| formula | symmetry | case | theory | remark | result |
|---|---|---|---|---|---|
| rhombohedral BaTiO3 | R3m | interstitial Cr | HSE06 hybrid DFT | a lower state may be missing; this method missed its lab check on levels | classical barrier to nonradiative capture (electron capture at charge +3) 0.59 eV |
| α-quartz GeO2 | P3121, #152 | Al_Ge defect | HSE06 hybrid DFT | not checked against measurements | classical barrier to nonradiative capture (electron capture at charge 0) 1.61 eV |